DFT results

Formula	Symmetry	Theory	Result	observed
GePSe	Pnna	HSE06 hybrid DFT	computed minimum direct energy gap 2.41 eV; computed Eg^SOC 2.21 eV	-
cubic Mg₂SiO₄	Fd3̄m, No. 227	HSE06 hybrid DFT	computed minimum direct energy gap 7.00 eV; computed Eg^SOC 6.99 eV	Mg2SiO4 (forsterite, Pnma): band gap 7.8 eV, band gap 8.4 eV (single crystal)
trigonal NiTa₂O₆	P321, No. 150	HSE06 hybrid DFT	computed minimum direct energy gap 4.52 eV; computed Eg^SOC 4.27 eV	-
NpGeBr6	C2/m	HSE06 hybrid DFT	computed minimum direct energy gap 2.06 eV	-
orthorhombic Li(NH₃)Cl	Cmc2₁, No. 36	r2SCAN+rVV10	computed minimum direct energy gap 5.58 eV	-
tetragonal Ba₂CuIrO₆	I4/m, No. 87	r2SCAN meta-GGA	computed minimum direct energy gap 0.63 eV; computed Eg^SOC 0.47 eV	-
cuspidine-type Sr₄Si₂O₇F₂	-	r2SCAN meta-GGA	computed minimum direct energy gap 5.05 eV	-
monoclinic NbMoS₄	Pm, No. 6	HSE06 hybrid DFT	computed minimum direct energy gap 0.74 eV	-
monoclinic Ag(NH₃)I	P2₁/m, No. 11	r2SCAN+rVV10	computed minimum direct energy gap 2.53 eV; computed Eg^SOC 2.39 eV	-
trigonal PaTaVO₆	P3̄1c, No. 163	r2SCAN+U	computed minimum direct energy gap 1.46 eV; computed Eg^SOC 1.36 eV	-
monoclinic Sr₂NpMoO₆	P2₁/c, No. 14	r2SCAN+U	computed minimum direct energy gap 0.91 eV; computed Eg^SOC 0.77 eV	-
rhombohedral CaPd(BO₃)₂	R3̄, No. 148	HSE06 hybrid DFT	computed minimum direct energy gap 3.55 eV; computed Eg^SOC 3.44 eV	-
yaroshevskite (Cu₉V₄O₁₈Cl₂)	-	HSE06 hybrid DFT	computed minimum direct energy gap 2.74 eV	-
LiGa(CO3)2	R-3	r2SCAN meta-GGA	computed minimum direct energy gap 5.43 eV	-
monoclinic RbPu(AsO₄)₂	C2/m, No. 12	r2SCAN+U	computed minimum direct energy gap 1.52 eV; computed Eg^SOC 1.46 eV	-
V4O5F7	P1	HSE06 hybrid DFT	computed minimum direct energy gap 2.87 eV	-
andrémeyerite (BaFe₂Si₂O₇)	-	HSE06 hybrid DFT	computed minimum direct energy gap 3.42 eV	-
BaCN2	Pnma	HSE06 hybrid DFT	computed minimum direct energy gap 4.60 eV; computed Eg^SOC 4.43 eV	-
rhombohedral RbLuO₂	R3̄m, No. 166	GW (G0W0 from r2SCAN)	computed minimum direct energy gap 5.86 eV; Z(VBM) 0.77; Z_CBM 0.85; computed Eg^SOC 5.62 eV; computed SOC-corrected minimum direct gap 5.67 eV	-
trigonal AcFeIrO₆	P312, No. 149	HSE06 hybrid DFT	computed minimum direct energy gap 1.53 eV	-
C9H7FO2S	P-1	HSE06 hybrid DFT	computed minimum direct energy gap 5.20 eV; computed Eg^SOC 5.12 eV	-
monoclinic RbMgScSe₃	P2₁/m, No. 11	HSE06 hybrid DFT	computed minimum direct energy gap 2.76 eV; computed Eg^SOC 2.70 eV	-
orthorhombic Ag₂NiInF₇	Imma, No. 74	HSE06 hybrid DFT	computed minimum direct energy gap 3.29 eV	-
monoclinic C₁₂H₁₄AgF₆N₆P	C2/c, No. 15	HSE06 hybrid DFT	computed minimum direct energy gap 3.11 eV; computed Eg^SOC 3.05 eV	-
C2H14N2O16P4Sc2	P2/c	HSE06 hybrid DFT	computed minimum direct energy gap 7.23 eV; computed Eg^SOC 7.21 eV	-
triclinic Rb₄PbO₄	P1̄, No. 2	HSE06 hybrid DFT	computed minimum direct energy gap 3.16 eV; computed Eg^SOC 3.14 eV; computed SOC-corrected minimum direct gap 3.17 eV	-
triclinic C₁₀H₂₃N₂O₂PS₂	P1̄, No. 2	HSE06 hybrid DFT	computed minimum direct energy gap 4.81 eV; computed Eg^SOC 4.81 eV	-
monoclinic C₁₀H₈N₄O₆V	P2₁, No. 4	HSE06 hybrid DFT	computed minimum direct energy gap 3.33 eV	-
triclinic C₃₀H₂₂Cl₂N₂O₄Pt	P1̄, No. 2	HSE06 hybrid DFT	computed minimum direct energy gap 3.25 eV; computed Eg^SOC 3.05 eV; computed SOC-corrected minimum direct gap 3.05 eV	-
Na3SF	Pnma	HSE06 hybrid DFT	computed minimum direct energy gap 3.70 eV; computed Eg^SOC 3.65 eV	-
orthorhombic Sr₃ZnAl₄O₁₀	Pca2₁, No. 29	HSE06 hybrid DFT	computed minimum direct energy gap 5.48 eV; computed Eg^SOC 5.39 eV	-
triclinic CuSiF₆	P1̄, No. 2	r2SCAN meta-GGA	computed minimum direct energy gap 1.26 eV	-